DFT results

| crystal | symmetry | method | E<sub>mix</sub> (ref. SiS<sub>2</sub> and SiSe<sub>2</sub>, both P21/c) [meV per atom] |
|---|---|---|---|
| Si<sub>2</sub>Se<sub>3</sub>S | P2<sub>1</sub> | r2SCAN+D4 | 3.043 |